DFT results

Compound; Symmetry; Case; measured; Method; Result
Li2PdH2; I4/mmm; -; -; r2SCAN meta-GGA; "crystal density 4.15 g/cc; E_hull (compound itself excluded from the hull) -26 meV per atom; cohesive energy of the solid 2.85 eV atom⁻¹; density of states at the Fermi level 0.07 per eV per atom"
antiperovskite La3InN; -; -; density = 6.821 g/cm³ (cubic, calculated from X-ray lattice parameter); r2SCAN meta-GGA; "crystal density 6.65 g/cc; E_hull (compound itself excluded from the hull) -79 meV per atom; density of states at the Fermi level 0.43 per eV per atom"
Y3Co4Ga7; Immm; -; -; r2SCAN meta-GGA; "maximum on-site magnetic moment 0.93 μB; saturation magnetization 0.00 T; Fermi-level spin polarization magnitude 0.0 %; ferromagnetic stabilization energy relative to the lowest competing magnetic order -22 meV per magnetic atom"
cadmium chloride; Pnnm; temperature: 300; -; r2SCAN+rVV10; "maximum directional lattice thermal conductivity at 300 K from the Boltzmann transport equation with r2SCAN 1.74 W/(m·K); smallest principal value of the lattice thermal conductivity tensor at 300 K from the Boltzmann transport equation with r²SCAN 1.56 W/(m·K); highest-to-lowest directional ratio of lattice thermal conductivity κ_l at 300 K obtained by solving the BTE with r2SCAN force constants 1.11; average lattice thermal conductivity κ_L at 300 K without isotope scattering (Boltzmann transport equation, r2SCAN) 1.68 W/(m·K); average frequency-normalised phonon broadening at 300 K from r2SCAN including dispersion interactions 5.5 %; off-diagonal share of the phonon thermal conductivity at 300 K (r2SCAN including dispersion interactions) 11 %"
AsPO4; P1; -; -; HSE06 hybrid DFT; "theoretical minimum direct energy gap 5.79 eV; crystal density 3.41 g/cc"
(NO2)BF4; R3m; -; -; optB86b-vdW; theoretical energy gap 2.73 eV
MgAgAs-type YAuPb; -; -; -; GGA-PBE; spin polarization P of the electric current (P < 0 for minority spin) 0.0 %
RbPt3Al4; P4/mmm; -; -; r2SCAN meta-GGA; total magnetic moment per atom 0.00 μB/atom